With ωB97M-V//ωB97X-D3(BJ), we obtain for the gas-phase dissociative electron attachment e⁻ + CCl2BrI → CCl2I + Br⁻ (remark: not checked against measurements) a thermochemical threshold energy at 0 K of -1.06 eV.

With ωB97M-V//ωB97X-D3(BJ), we obtain for the gas-phase dissociative ionization e⁻ + GeCl3(dmae) → GeCl3⁺ + dmae + 2 e⁻ (dmae: 2-dimethylaminoethoxo) (remark: not checked against measurements) a thermochemical threshold energy at 0 K of 12.26 eV.

Calculations on Cl⁺ fragment ion production via e⁻ + SnClI2 → SnI2 + Cl⁺ + 2e⁻ in the gas phase with B2GP-PLYP-D3(BJ)//ωB97X-D3(BJ) (remark: not checked against measurements) yield a thermochemical threshold energy at 0 K of 14.90 eV.

With r2SCAN-D4//ωB97X-D3(BJ), we obtain for the gas-phase dissociative ionization e⁻ + InH2(SMe) → InH(SMe) + H⁺ + 2 e⁻ (remark: not checked against measurements) a thermochemical threshold energy at 0 K of 16.46 eV.

With B2GP-PLYP-D3(BJ)//ωB97X-D3(BJ), we obtain for the polar dissociation of an isolated NiHBr molecule to NiBr⁺ and H⁻ by electron impact (remark: not checked against measurements; a ground state's spin is unsure) a thermochemical threshold energy at 0 K of 10.83 eV.

Calculations on the gas-phase DEA reaction Ta(O)H2 + e⁻ → Ta(O)H + H⁻ with CCSD(T)//ωB97X-D3(BJ) (remark: not checked against measurements; some of this molecule's thresholds have a large triples correction; a ground state's spin is unsure) yield a thermochemical threshold energy at 0 K of 2.58 eV.

Calculations on the capture of a free electron by vapor-phase SnCl3(O2CH) with dissociation to SnCl3⁻ + O2CH with ωB97M-V//ωB97X-D3(BJ) (remark: not checked against measurements) yield a thermochemical threshold energy at 0 K of -0.43 eV.

With ωB97M-V//ωB97X-D3(BJ), we obtain for the gas-phase ion-pair formation e⁻ + CFCl2I → CCl2I⁺ + F⁻ + e⁻ (remark: not checked against measurements) a thermochemical threshold energy at 0 K of 8.90 eV.

Calculations on the gas-phase dissociative electron attachment e⁻ + GaCl3(OMe2) → GaCl2(OMe2) + Cl⁻ with PBE0-D3(BJ)//ωB97X-D3(BJ) (remark: not checked against measurements) yield a thermochemical threshold energy at 0 K of 0.84 eV.

Calculations on the gas-phase dissociative ionization e⁻ + Mo(iPrCp)2H2 → Mo(iPrCp)2H + H⁺ + 2 e⁻ with r2SCAN-D4//ωB97X-D3(BJ) (remark: not checked against measurements) yield a thermochemical threshold energy at 0 K of 16.39 eV.

Calculations on the gas-phase dissociative ionization e⁻ + tBuCl → CH3CCl(CH2)CH3⁺ (rearranged) + H + 2 e⁻ (parent molecule: tert-butyl chloride) with B2GP-PLYP-D3(BJ)//ωB97X-D3(BJ) (remark: this method's mean absolute error is over its lab check's limit) yield a thermochemical threshold energy at 0 K of 11.20 eV.

With ωB97M-V//ωB97X-D3(BJ), we obtain for the gas-phase dissociative electron attachment e⁻ + Rh(Me-amd)(cod) → Rh(cod)⁻ + Me-amd (Me-amd: N,N'-dimethylacetamidinato, cod: 1,5-cyclooctadiene) (remark: not checked against measurements; a ground state's spin is unsure) a thermochemical threshold energy at 0 K of 3.79 eV.